Computed values

Ba$_2$PtGe (#38); r²SCAN; intraband plasma frequency 2.23 eV; root mean square (RMS) electron velocity on the Fermi surface 3.86 ×10⁵ m/s; resistivity–mean free path product (ρλ) 42.5 ×10⁻¹⁶ Ω m²; lowest plasma frequency ω$_p$ 1.09 eV; ħω_p (max) 3.24 eV; electrical resistivity times electron mean free path (ρ·λ) for transport along the best axis 23.1 ×10⁻¹⁶ Ω m²
Au$_6$GaBi (#123); r²SCAN; reflectivity at 450 nm 59 %; reflectivity at 550 nm 69 %; reflectivity at 633 nm 73 %; reflectivity at 650 nm 73 %